Crystal & Space group & Case & Theory & Remark & Result & lab value \\
\hline
alpha-Al2O3 & - & platinum interstitial defect (Pt_i), minimum-energy configuration at every charge state & DD-r²SCAN & not checked against measurements & transition level ε(1+/0) measured from the VBM 5.27 eV; pressure coefficient of the (+1/0) transition level relative to the valence band maximum 19 meV/GPa; shift per unit pressure of the (+1/0) trap depth measured from the conduction band edge, EC − ET 32 meV/GPa & - \\
TiZrPb2O6 & R3m, rhombohedral & tungsten at the lead position (W_Pb), lattice site of multiplicity 3 and Wyckoff letter a, bonded to 9 O, bond lengths averaging 2.77 Å & hybrid DFT (HSE06) & spin-orbit coupling matters here, and is left out; less sure for a partly filled d or f shell; the host's gap is unsure & transition level ε(0/3-) measured from the VBM 3.16 eV; transition level ε(0/3-) measured down from the CBM 0.77 eV; transition level ε(3-/4-) measured from the VBM 3.61 eV; transition level ε(3-/4-) measured down from the CBM 0.31 eV & - \\
AlN & - & manganese at the aluminum position (Mn_Al), minimum-energy configuration at every charge state & DD-r²SCAN & not checked against measurements & transition level ε(0/1-) measured from the VBM 2.70 eV; pressure coefficient of the (0/-1) transition level relative to the valence band maximum 22 meV/GPa; shift per unit pressure of the (0/-1) trap depth measured from the conduction band edge, EC − ET 22 meV/GPa & AlN (P63mc): defect level above the valence band 2.6 eV (for Mn, deep acceptor, photoionization absorption bands) \\
Se on Sn's site in free-standing monolayer 1T-SnSe2 & - & - & r²SCAN+rVV10 + SOC & one charge is never the lowest in HSE06 (negative U); an unsure charge correction; such values missed their lab check & transition level ε(2+/1+) measured from the VBM 0.00 eV; transition level ε(2+/1+) measured down from the CBM 1.07 eV; defect level ε(+2/+1) with respect to the vacuum level -6.29 eV & - \\
β-Si3N4 & - & titanium at the silicon position (Ti_Si), spin-polarized, total moment 1 μB at charge state -1 and 2 μB at charge state -2 & DD-r²SCAN & - & transition level ε(1-/2-) measured from the VBM 5.90 eV; transition level ε(1-/2-) measured down from the CBM 1.05 eV & - \\
4H-SiC & - & cadmium at the carbon position (Cd_C), Wyckoff 2b site, 4-fold coordinated by Si, mean neighbour distance 1.88 Å & hybrid DFT (HSE06) & the host's gap may be too narrow & transition level ε(4+/3+) measured from the VBM 0.48 eV; transition level ε(4+/3+) measured down from the CBM 2.66 eV; transition level ε(3+/2+) measured from the VBM 1.01 eV; transition level ε(3+/2+) measured down from the CBM 2.13 eV; transition level ε(2+/1+) measured from the VBM 1.42 eV; transition level ε(2+/1+) measured down from the CBM 1.72 eV & - \\
Te-site Sn in free-standing 2H-MoTe2 single layer & - & - & r²SCAN+rVV10 & such values missed their lab check & transition level ε(1+/0) measured from the VBM -0.10 eV; transition level ε(1+/0) measured down from the CBM 1.27 eV; defect level ε(+1/0) with respect to the vacuum level -5.17 eV; transition level ε(0/1-) measured from the VBM 0.73 eV; transition level ε(0/1-) measured down from the CBM 0.44 eV; defect level ε(0/-1) with respect to the vacuum level -4.35 eV & - \\
S on Hf's site in free-standing monolayer 1T-HfS2 & - & - & dielectric-dependent range-separated hybrid r²SCAN & such values missed their lab check & transition level ε(0/2-) measured from the VBM 2.30 eV; transition level ε(0/2-) measured down from the CBM 0.76 eV; defect level ε(0/-2) with respect to the vacuum level -5.20 eV & - \\